Calculated properties

Crystal  Space group  Case  Method  Remark  Result
compacted amorphous SiO2  -  one NH3 molecule, at one cell's lowest site, centred 2.12 Å from the nearest atom of the undisturbed glass, closest contact N to Si 1.92 Å  r2SCAN+rVV10  not checked against measurements; the glass is a bond-switching model  dissolution energy (referenced to the free gas, negative if favorable) -0.61 eV; ΔZPE of dissolution 0.19 eV
N4 Si3  -  N PKA, β-Si3N4 structure, on a threefold axis, bonded to 3 Si, 182-atom cell at 0 K, kicked along [-0.01 0.26 -0.26 -1], 64° from pointing at a bonded neighbour, on a line that passes 1.5 Å from the N atom 2.4 Å ahead, one trajectory after a recoil of 17.2 eV  r²SCAN  not checked against measurements  stored energy of the relaxed damage 8.38 eV
reduced-density amorphous InGaZnO4 (ρ = 5.24 g cm⁻³)  -  O atom (bonded to 2 In, 1 Ga and 1 Zn at 1.98 to 2.13 Å), defect-free, quenched sample 2  r2SCAN with semicore states  such values missed their lab check; a learned potential made the glass  ¹⁷O C_Q -2.35 MHz
Mo3 Si1  Pm-3n  Mo_Si center  PBEsol + dilute-defect thermodynamics  not checked against measurements  apparent activation energy of defect formation at 300 °C in the perfectly stoichiometric compound 1.83 eV; apparent defect formation energy at 300 °C, 0.2 at.% excess Mo 0.00 eV; apparent defect formation energy at 300 °C, 0.2 at.% excess Si 3.65 eV
Te-doped Ge (Fd-3m, 3.12 at.% substitutional Te, 1.4×10²¹ cm⁻³)  -  periodic array of neutral dopants, at the undoped r2SCAN lattice, no spin-orbit coupling, conduction band edge taken at L  HSE06 on r2SCAN geometries  not checked against measurements  rigid-band E_F − E_CBM of the pure host at equal electron concentration 0.668 eV; DOS at the Fermi level in the rigid-band approximation (undoped host, same electron density) 1.1e+22 per eV per cm³
BH3 adsorbed on bare Ru(0001)  -  coverage 0.99 per nm², intact  RPBE  the same calculation in r2SCAN+rVV10 missed its lab check  binding energy relative to ½ B2H6 (negative = more stable than ½ B2H6) -1.49 eV
anatase TiO2 with 1 Er for Ti and 1 Ta for Ti in 8 formula units  -  lowest arrangement found, stress-free, space group P1  r2SCAN+rVV10  not checked against measurements  Er effective coordination number 5.8; maximum deviation of erbium from its ideal crystallographic position 0.06 angstrom; ⟨Ta–X⟩ bond length 1.972 angstrom; shortest Ta–ligand distance 1.921 angstrom; Ta effective coordination number 5.9; maximum deviation of tantalum from its ideal crystallographic position 0.13 angstrom
gaseous In(allyl)Me  -  name: (allyl)(methyl)indium  ωB97X-D3(BJ)  -  In partial atomic charge (Hirshfeld) 0.37 e; Hirshfeld charge of the allyl group -0.18 e; Hirshfeld partial charge on the methyl (Me) ligand -0.18 e; integrated spin density on the In atom (Hirshfeld partitioning) 0.66; Hirshfeld spin population on the allyl ligand 0.19; Hirshfeld spin population of the methyl group 0.15
cubic Y2O3  Ia-3  N_O center, charge +2, spin 1/2, about C1 symmetry, nucleus: Y with 5 O at 2.17 to 2.28 Å and 1 N at 2.55 Å, 2.55 Å from the atom with the most spin, mean of 2 alike  PBEsol on HSE06 geometries  -  site spin magnetisation (Voronoi-cell integration) 0.019 electrons
Nb  Im-3m  isolated 0.67 nm thick (111) slab, 7 atomic layers, 300 K, current along [1-21]  PBEsol + non-self-consistent spin-orbit coupling on rescaled r2SCAN geometries  not checked against measurements; functionals differ widely on its moments  ballistic electrical conductance per unit transverse length 6.05 G₀/nm; ballistic Landauer conductance per cross-sectional area G/A 0.706 ×10¹⁵ S/m²; conductance per unit cross section relative to bulk in the ballistic limit 0.367; (σ/τ)/(σ/τ)_bulk at equal constant τ 0.207
B3 AlAs  -  Ni_i center, neutral  PBEsol (partly with r2SCAN force constants) + T-matrix and Boltzmann transport  the same calculation in r2SCAN missed its lab check; rough, as an atom is too loosely held to be harmonic  concentration of defects at which the phonon thermal conductivity at room temperature falls by 10% 3.3e+18 cm⁻³; concentration of defects at which the phonon thermal conductivity at room temperature falls by 50% 5.7e+19 cm⁻³
organosilica glass (SiCOH) with Si:CH3 = 3:1 (model composition Si30C10O55H30)  -  reaction Si-CH3 + HCl → Si-Cl + CH4 of one molecule with one Si-CH3 bond, at one 1.84 Å bond picked for a low transition state, with the attacked Si bonded to 3 O and 1 C, and the leaving C to 3 H and 1 Si at angles of 110°, 111° and 112° to the bond  transition-state theory on r2SCAN+rVV10  not checked against measurements; the glass is a bond-switching model; no tunnelling or back reaction  log10 of the attempt frequency in s⁻¹ at 25 °C, including the zero-point energy factor 11.8; log10 of the first-order rate constant in s⁻¹ at 400 °C for a molecule adjacent to the bond -3.0; log10 of the reaction rate per bond in s⁻¹ at 400 °C, in equilibrium with the gas at 1 bar -6.5; log10 of the attempt frequency in s⁻¹ at 400 °C, including the zero-point energy factor 11.7; log10 of the first-order rate constant in s⁻¹ at 900 °C for a molecule adjacent to the bond 3.2; log10 of the reaction rate per bond in s⁻¹ at 900 °C, in equilibrium with the gas at 1 bar -1.2
Cu ad-cluster of 5 atoms on Si(110) with full H termination, one H to each top Si atom  -  -  r2SCAN+rVV10  this method missed its lab check; reactions weren't searched for, so a lower one may exist  energy difference E(surface bonds broken) − E(lowest intact form) -3.68 eV
fluorinated monoclinic ZrO2(-111), with 18.0 F per nm²  -  reaction Zr(NH3)2* + 4 F* → Zr vacancy + ZrF4(NH3)2(g) at a top Zr atom (originally bonded to already come out onto the surface, 6.4 Å from its site, and has 6 F), in a rebuilt form of the surface, 1.33 nm² cell  HSE06-D3(BJ)//r2SCAN+rVV10  not checked against measurements; includes a rearrangement of the surface; the surface has many rebuilt forms, and lower ones may exist; the surface is metastable, as it has a lower form  energy change on desorption of the etch product 3.49 eV
the gas-phase dissociative ionization e⁻ + HfMeF → HfF⁺ + CH3 + 2 e⁻  -  -  CCSD(T)//ωB97X-D3(BJ)  not checked against measurements; the spin-orbit correction may lower a closed shell slightly too much  thermochemical onset at 0 K 10.15 eV
rutile SnO2  -  C_O center, charge -1, spin 1/2, about C2v symmetry, nucleus: O with 3 Sn at 2.03 to 2.10 Å, 3.0 Å from the atom with the most spin, mean of 4 alike  HSE06  -  Fermi contact hyperfine coupling a_iso of ¹⁷O -9.48 MHz; ¹⁷O dipolar hyperfine coupling T (A∥ = a_iso + 2T) -2.37 MHz; C_Q(¹⁷O) 6.39 MHz; electric field gradient asymmetry parameter 0.14; site spin magnetisation (Voronoi-cell integration) 0.016 electrons; atomic s spin population ρ_s (PAW sphere) 0.001 electrons
Ir(CO)2(NO)⁻ formation from gaseous Ir(CO)3(NO) by electron-induced dipolar dissociation with loss of CO⁺  -  -  r2SCAN-D4//ωB97X-D3(BJ)  not checked against measurements  thermochemical onset at 0 K 13.11 eV
Ca-doped antipolar orthorhombic Pbca Hf0.5Zr0.5O2 with 3.12% Ca on the cation sites and 1.56% charge-compensating O vacancies on the O sites  -  clamped to the polar phase's (001) plane at -3% biaxial strain, in its own lowest orientation, one quasi-random Zr16Hf15CaO63 cell  HSE06 on r2SCAN+rVV10 geometries  not checked against measurements  ΔE_HOMO relative to the polar Pca2_1 film, aligned at the anions -0.21 eV; conduction band edge relative to that of the polar Pca21 film, with levels aligned at the anions 0.08 eV
gas-phase dissociative ionization e⁻ + SiCl2(NMe3) → SiCl(NMe3)⁺ + Cl + 2 e⁻  -  -  PBE0-D3(BJ)//ωB97X-D3(BJ)  not checked against measurements  thermochemical onset at 0 K 10.30 eV
clean monoclinic HfO2(-111) slab  -  C atom (in C2H6N; bonded to 3 H and N; C-N 1.46 Å) of reacted SiMe2(NMe2)2 (split into C4H12NSi (on Hf and O) and C2H6N (on Hf)), coverage 0.76 per nm²  HSE06 ΔSCF on r2SCAN+rVV10 geometries  not checked against measurements; other products may be lower  change in C 1s binding energy from that of C bonded to one N and 3 H in bis(dimethylamino)dimethylsilane vapour -0.86 eV
ZB GaAs  -  O_As–V_Ga center, charge -1, spin 1/2, about Cs symmetry, nucleus: Ga with 4 As at 2.46 to 2.50 Å, 2.47 Å from the atom with the most spin, mean of 2 alike  DD-PBE0 on HSE06 geometries  -  site spin magnetisation (Voronoi-cell integration) 0.034 electrons
SiHI2 adsorbed on the Mo-precovered (19.4 nm⁻²), Si-terminated (112) surface of tetragonal MoSi2  -  1.24 nm² cell  optB88-vdW//rev-vdW-DF2  the same calculation in rev-vdW-DF2 missed its lab check on clean surfaces; an adsorbed state may be short-lived  energy of formation from HI(g), SiH4(g) and H2(g) -4.78 eV
short-circuited Mo(110)/Hf0.5Zr0.5O2(001)/Mo(110) capacitor with a polar Pca2_1 film  -  8 cation planes thick, ordered alloy, bcc Mo strained to fit the film, abrupt single-domain model, polarization counted from cubic fluorite, with Ta in place of all the outermost cations and 1/2 O added for each outermost cation at its top interface, polarized toward the top interface  RPBE on r2SCAN+rVV10 geometries  not checked against measurements  out-of-plane electric field E_z inside the film (negative if antiparallel to P) -2.2 MV/cm
amorphous In-Ga-Zn oxide (In:Ga:Zn = 3:1:2)  -  O atom (bonded to 2 In, 1 Ga and 1 Zn; 3.45 Å from the defect) at interstitial H (charge -1; as H on metal; nearest metals Zn at 1.6 Å, Zn at 1.7 Å, Ga at 3.1 Å, In at 3.3 Å and In at 3.3 Å)  r²SCAN  such values missed their lab check; a learned potential made the glass; usually not the lowest form at this charge  ¹⁷O C_Q 2.03 MHz; quadrupolar asymmetry parameter η_Q 0.39